{"compound": "La4PoTe3", "space_group": "Pm-3m, cubic", "system": "neutral vacant tellurium site (Va_Te), periodic cell with 32 atoms", "method": "r2SCAN+SOC", "average DOS within approximately ±0.4 eV of the Fermi level [states/eV per atom]": 0.738}
{"compound": "Zn2Ga3Al6", "space_group": "R-3m", "system": "neutral Ga vacancy (site 1 of 2), 44-atom cell, from the pure elements", "method": "r2SCAN+D3(BJ)", "defect formation enthalpy ΔHf [eV]": 0.23}
{"compound": "(10-10) CaCuBi surface", "space_group": "P63mc, hexagonal", "system": "film thickness 15.9 Å", "method": "BEEF-vdW", "remark": "doubtful: so small a gap may close between the k-points", "calculated energy gap [eV]": 0.02}
{"compound": "SnGeSSe", "space_group": "P21/m, monoclinic", "method": "r2SCAN+rVV10", "lattice constant a [Å]": 4.444, "length of lattice vector b [Å]": 3.898, "c-axis length [Å]": 11.21, "ρ [g/cc]": 5.170, "nearest-neighbor distance averaged over all atoms [Å]": 2.522, "conventional-cell β [°]": 90.66}
{"compound": "K2MgC2O6", "space_group": "R-3m", "method": "evGW0@r2SCAN", "calculated widest DOS gap near the Fermi level EF [eV]": 8.070, "calculated gap between the highest occupied and lowest unoccupied levels [eV]": 8.070}
{"compound": "SrAgAl2Si", "space_group": "Imm2, orthorhombic", "method": "vdW-DF-C09", "remark": "doubtful: it includes the strain energy of another functional's geometry", "formation energy per atom [eV atom⁻¹]": -0.39}
{"compound": "Sr2CeO4", "space_group": "Pbam", "system": "(010) surface, 5.1 Å film", "method": "r2SCAN meta-GGA", "ionization potential [eV]": 4.34}
{"compound": "InSbTe2", "space_group": "P4/mmm, tetragonal", "system": "lead at the antimony position (Pb_Sb), 1-in-8 replacement", "method": "rev-vdW-DF2", "remark": "doubtful: it includes the strain energy of another functional's geometry", "energy of substitution [eV]": -0.40}
{"compound": "Al6As5Sb", "space_group": "P-4m2, tetragonal", "method": "TM", "calculated widest DOS gap near the Fermi level EF [eV]": 1.113, "calculated gap between the highest occupied and lowest unoccupied levels [eV]": 1.113}
{"compound": "Au4ZnGe", "space_group": "Fddd", "system": "(100) surface, 9.4 Å film", "method": "DFT (PBEsol)", "WF [eV]": 4.70}
{"compound": "Ca5Hg3", "space_group": "Fmmm", "system": "Ga substituting for Hg (9-fold site), 1 in 12", "method": "BEEF-vdW", "average DOS within approximately ±0.4 eV of the Fermi level [states/eV per atom]": 0.914}
{"compound": "PtCuAl6", "space_group": "Pmmm, orthorhombic", "system": "silicon at the aluminum position (Si_Al) (site 1 of 3), 1-in-24 replacement", "method": "HSE06 hybrid DFT", "average DOS within approximately ±0.4 eV of the Fermi level [states/eV per atom]": 0.290}
{"compound": "TaNb2", "system": "(001) slab, ~10 Å thick", "method": "HSE12", "average DOS within approximately ±0.2 eV of the Fermi level [states/eV per atom]": 0.571}
{"compound": "CaPdSeO6", "space_group": "P312", "system": "neutral O vacancy, 27-atom cell, from the pure elements", "method": "r2SCAN+D3(BJ)", "defect formation enthalpy ΔHf [eV]": 2.55}
{"compound": "Ga4AlP2Sb3", "space_group": "Cm", "system": "Se substituting for P (next to 1 Al and 3 Ga), 1 in 6", "method": "HSE06 hybrid DFT", "remark": "doubtful", "total spin magnetic moment of the cell [Bohr magnetons]": 0.000, "largest atomic spin magnetic moment [Bohr magnetons]": 0.000}
{"compound": "RuBiO4", "space_group": "Cmcm, orthorhombic", "method": "SevenNet-0 (machine-learned potential)", "atomic volume [Å³ per atom]": 13.5}
{"compound": "Ba2AgO3", "space_group": "Immm, orthorhombic", "method": "r2SCAN-L", "average DOS within approximately ±0.4 eV of the Fermi level [states/eV per atom]": 0.121}
{"compound": "AuCu5", "space_group": "P-62m, hexagonal", "system": "neutral vacant copper site (Va_Cu) (next to 3 Au and 9 Cu), supercell size: 36 atoms, chemical potential limit: Cu-rich", "method": "DFT (PBEsol)", "remark": "doubtful", "defect formation enthalpy ΔHf [eV]": 0.89}
{"compound": "Na6P2SbSe7", "space_group": "R3m, rhombohedral", "system": "distant dopant pair", "method": "DFT (PBEsol)", "remark": "doubtful", "total spin magnetic moment of the cell [Bohr magnetons]": 0.188, "largest atomic spin magnetic moment [Bohr magnetons]": 0.077, "energy of the pair relative to the two isolated defects [eV]": -0.108}
{"compound": "SnPtSe4", "system": "aluminum at the tin position (Al_Sn) in a sheet, 25% Al doping", "method": "DFT (PBEsol)", "WF [eV]": 5.71}
{"compound": "(001) Ti5NbRu6 surface", "space_group": "Immm, orthorhombic", "system": "film thickness 13.0 Å", "method": "r2SCAN+SOC", "remark": "doubtful: it includes the strain energy of another functional's geometry", "surface energy σ [J/m^2]": 2.68}
{"compound": "Zn2Ta3NbN8", "space_group": "R-3m", "method": "DFT-LDA", "atomic volume [Å³ per atom]": 11.4}
{"compound": "CuPd6AuSn4", "space_group": "P-3m1", "method": "HSEsol", "average DOS within approximately ±0.4 eV of the Fermi level [states/eV per atom]": 0.262}
{"compound": "(100) Zn5S2Te3 surface", "space_group": "I-4m2, tetragonal", "system": "film thickness 6.2 Å", "method": "HSE06 hybrid DFT", "remark": "doubtful: the cells may differ in a second way, such as a distortion that only some of them made, so their differences needn't come from the stated change", "calculated energy gap [eV]": 2.28}
{"compound": "(0001) Sc4HfAl2 surface", "space_group": "R-3m, rhombohedral", "system": "film thickness 14.5 Å", "method": "HSE06 hybrid DFT", "WF [eV]": 3.01}
{"compound": "Hf3Ir3GaGe2", "space_group": "P-62m, hexagonal", "method": "r2SCAN meta-GGA", "average DOS within approximately ±0.2 eV of the Fermi level [states/eV per atom]": 0.344}
{"compound": "(001) TiVGe surface", "space_group": "P4/nmm, tetragonal", "system": "film thickness 14.0 Å", "method": "r2SCAN meta-GGA", "average DOS within approximately ±0.2 eV of the Fermi level [states/eV per atom]": 0.727, "spin polarisation in the vicinity of the Fermi level [%]": 33.50, "largest atomic spin magnetic moment [Bohr magnetons]": 0.860}
{"compound": "Mo2VReTe8", "space_group": "Imm2", "system": "neutral Re-on-Mo antisite, 24-atom cell", "method": "PBEsol+DMFT", "highest long-lived on-site d-electron moment in the paramagnetic (PM) phase [Bohr magnetons]": 0.229, "largest instantaneous d-electron local moment [Bohr magnetons]": 1.942}
{"compound": "In4HgTe3", "space_group": "P2/c, monoclinic", "system": "neutral vacant indium site (Va_In) (next to 2 Hg and 4 Te), 32-atom cell, μi = μi(pure element)", "method": "r2SCAN meta-GGA", "defect formation enthalpy ΔHf [eV]": 0.41}
{"compound": "KLaZr2O6", "space_group": "C2/m", "method": "DFT (PBEsol)", "bulk modulus K [GPa]": 82}
{"compound": "YbPb", "space_group": "P4/mmm", "system": "(101) surface, 13.8 Å film", "method": "DFT (PBEsol)", "WF [eV]": 3.53}
{"compound": "NaBaIrH6", "space_group": "F-43m, cubic", "system": "cadmium at the iridium position (Cd_Ir), 1-in-4 replacement", "method": "PBEsol+SOC", "total spin magnetic moment of the cell [Bohr magnetons]": 0.993, "largest atomic spin magnetic moment [Bohr magnetons]": 0.075, "largest single-atom μ_orb (magnitude) [Bohr magnetons]": 0.006}